Q: What does PBE0-D3(BJ)//ωB97X-D3(BJ) give for the gas-phase abstraction reaction of HfF4 with SiH3 to give HfF3 and SiH3F (remark: the same calculation in ωB97M-V missed its lab check on activation energies; the saddle lies below the separated products; strong spin-orbit coupling is left out)?
A: The activation enthalpy at 298 K relative to the separated reactants on the doublet surface is 33.6 kJ mol⁻¹.

Task: estimate the r2SCAN result for the trigonal La2O3 (0001) surface (P-3m1) (A-type structure, 18.4 Å slab, relaxed in the 1×1 cell, cut between atomic planes 1.79 Å apart, with O outermost on both sides) (remark: may be a surface state).
Answer: ionisation potential (vacuum level minus highest occupied level) 5.71 eV

Task: estimate the r2SCAN result for an O atom (neighbours Ga at 1.89 Å (which has 4 O), Ga at 1.94 Å (5 O), Zn at 1.99 Å (3 O), Zn at 2.18 Å (4 O); 2.5 Å from the defect) at an O vacancy (charge 0; the missing O was bonded to 1 Ga and 3 Zn; nearest metals Zn at 1.5 Å, Ga at 1.7 Å, Zn at 1.8 Å, Zn at 2.5 Å and Ga at 3.3 Å) in amorphous Ga-Zn-O with Ga:Zn = 1:1 (remark: such values missed their lab check; a learned potential made the glass).
Answer: ¹⁷O C_Q 2.66 MHz and η (EFG) 0.53

Q: What does B3LYP-D4/C-PCM give for the first transition state in the aqueous cleavage of the Si-C bond of Si(OH)3-CH3 (a cluster model of a low-k organosilicate) by two HF (3 further explicit waters, etchant at 1 mol/L, its parts already together, associative path; at this point: Si-F forms)?
A: The internuclear distance of the scissile Si–C bond to the leaving group is 1.855 Å, the imaginary frequency (absolute value) is 138 1/cm, the r(Si–F, forming) is 2.188 Å and the angle of the bond being formed to the leaving-group bond is 85 °.

Q: What does rev-vdW-DF2 give for solid Ga(py)I3 (molecular solid, P-1, 2 f.u. per primitive cell) (remark: this method missed its lab check on differences between like compounds; probably too high, as the crystal has no thermal expansion or disorder; a very soft mode may overstate the entropy and pressure)?
A: The S_gas − S_solid at 298 K and 1 bar is 207 J/(mol K).

Q: What does r2SCAN+rVV10//rev-vdW-DF2 give for the reaction Me-amd* + O* → CH3NC(CH3)NCH2* + OH* on Ru(10-11) (Me-amd: N,N'-dimethylacetamidinate) (remark: not checked against measurements)?
A: The reaction energy with each species adsorbed separately is 0.24 eV.

Task: estimate the ωB97M-V//ωB97X-D3(BJ) result for the polar dissociation of an isolated Mo(O)HCl molecule to Mo(O)H⁺ and Cl⁻ by electron impact (remark: not checked against measurements).
Answer: thermochemical threshold at 0 K 8.95 eV

Q: What does rev-vdW-DF2//r2SCAN+rVV10 give for the reaction O-H* + SiMe3(NEt2) → O-SiMe3* + HNEt2 (first ligand exchange) on hydroxylated m-HfO2(-111) (2.3 terminal OH nm⁻², 2.3 bridging OH nm⁻²) (1.31 nm² surface cell) (remark: not checked against measurements)?
A: The E_ads before reaction (negative = bound) is -0.86 eV, the E(separated products) − E(separated reactants) is -0.77 eV, the energy of the separated products relative to the separated reactants, at the best site found is -1.00 eV, the energy of reaction from isolated reactants to adsorbed products, before any product desorbs is -0.98 eV and the E_des of the gaseous product is 0.21 eV.

Q: What does r2SCAN give for an O atom (bonded to 1 In and 2 Ga; 2.59 Å from the defect) at interstitial H (charge -1; as a hydroxyl; nearest metals Ga at 2.4 Å, Ga at 2.5 Å, Ga at 2.5 Å, Ga at 2.7 Å and In at 3.3 Å) in amorphous multicomponent oxide with In, Ga and Zn cations in a mole ratio of 1:3:2 (remark: such values missed their lab check; a learned potential made the glass; it may ionize in a larger cell; metals trap two of the electrons, and in HSE06 such forms are almost never as stable as charge +1)?
A: The ¹⁷O C_Q is 5.31 MHz and the η (EFG) is 0.86.

Task: estimate the r2SCAN result for an O atom (bonded to 2 In and 2 Zn; 3.67 Å from the defect) (the higher in shift of 2 such) at interstitial H (charge -1; as H on metal; nearest metals Zn at 1.6 Å, In at 2.0 Å, Zn at 2.8 Å, Zn at 3.5 Å and Zn at 3.6 Å) in amorphous multicomponent oxide with In, Ga and Zn cations in a mole ratio of 2:1:2 (remark: not checked against measurements; a learned potential made the glass; usually not the lowest form at this charge; without the cell's charged background, about 0.2 eV higher per unit of positive charge; with the core hole its sign may differ).
Answer: O 1s binding energy shift in the initial-state approximation, relative to the O mean in the pristine film 0.40 eV and initial-state O 1s core-level binding energy shift relative to the same atom in the defect-free structure 0.00 eV

Task: estimate the HSE06 result for V_O with added H near the a-SiO2/a-InGaZnO4 interface (model 2) (at a depth of 6.4 Å in amorphous InGaZnO4 from interface 2) (remark: one site in one model; includes a wider rearrangement of the stack; a lower structure may be missing; the passivant doesn't stay bonded at the defect; not checked against measurements).
Answer: DFT reaction energy of passivation against H2 molecules, E_F at mid-gap in amorphous InGaZnO4 (negative values exothermic) -1.83 eV

Q: What does r2SCAN + spin-orbit coupling + Boltzmann transport with a constant relaxation time give for ZrTi2Ni9 (R-3m) (r2SCAN structure) (remark: the same calculation in r2SCAN missed its lab check on Hall coefficients for a constant mean free path; the mean Hall coefficient's sign depends on the scattering that is assumed; so anisotropic that a polycrystal's value can lie far from the mean)?
A: The low-field Hall coefficient R_0 for H ∥ a at T = 295 K is 2.08 ×10⁻¹⁰ m³/C, the low-field ordinary R_H (295 K, H ∥ c) is 50.8 ×10⁻¹⁰ m³/C and the ordinary R_H at 295 K (low-field limit, directional average, negative if electron-like) is 18.3 ×10⁻¹⁰ m³/C.

Q: What does rev-vdW-DF2 give for the elementary step HCHO* + * → CH2* + O* on θ-CuAl2(001) with Al termination?
A: The C-O bond length in the transition state (breaking bond) is 2.24 Å, the abs(ν_imag) at the TS, rigid slab is 273 1/cm, the net QTAIM charge on the adsorbate in the transition state is -2.17 e and the ZPE correction to the forward barrier is -0.10 eV.

Q: What does scalar-relativistic MP2 give for the chromium–rubidium neutral-atom pair in isolation (zero of energy at infinitely separated atoms, lowest electronic state obtained) (remark: not checked against measurements)?
A: The pair potential V(r) at r = 1.5 Å is 16.44 eV, the pair potential V(r) at r = 1.6 Å is 11.45 eV, the pair potential V(r) at r = 1.8 Å is 5.697 eV and the pair potential V(r) at r = 2 Å is 2.926 eV.

Q: What does r2SCAN give for an In atom (with a share of the trapped electrons; neighbours O at 2.07, 2.21, 2.31 and 2.37 Å; nearest metal In at 2.75 Å; 5.71 Å from the defect) at interstitial H (charge -1; as a hydroxyl; nearest metals In at 2.6 Å, In at 2.7 Å, In at 3.0 Å, Zn at 3.0 Å and In at 3.2 Å) in amorphous multicomponent oxide with In, Ga and Zn cations in a mole ratio of 4:2:3 (remark: such values missed their lab check, which had only other elements; a learned potential made the glass; metals trap two of the electrons, and in HSE06 such forms are almost never as stable as charge +1)?
A: The quadrupole coupling constant C_Q of ¹¹⁵In is -324 MHz and the η (EFG) is 0.28.

Task: estimate the r2SCAN-D4//ωB97X-D3(BJ) result for gaseous IrF3(OH) (name: trifluoro(hydroxo)iridium) (remark: not checked against measurements; includes a large, rough spin-orbit shift).
Answer: vertical ionisation energy (VIE) 11.01 eV